First-principles data

Within DFT (PBEsol), In2PAs in Pmn2_1 is found to have an average volume per atom of 27 Å³ per atom.

W2SSe3 in P-1 was studied in r2SCAN+rVV10 (remark: without LO-TO splitting), where its highest optical phonon frequency at Γ equals 419 cm^-1.

Within DFT (PBEsol), HfTiB4 in Immm is found to have an electronic density of states near the Fermi level (within about 0.2 eV) of 0.128 states/eV per atom, a GH of 257.9 GPa, a polycrystalline Young's modulus (Hill) of 581.8 GPa, a Drude ħω_p (rms average over x, y and z) of 4.078 eV, a ρ × λ (directional average) of 21.97 10⁻¹⁶ Ω m² and an isotropic Poisson ratio (VRH) of 0.128.

MgAgInSe3 in Cm was studied in DFT (PBEsol), where its formation enthalpy equals -0.6 eV atom⁻¹.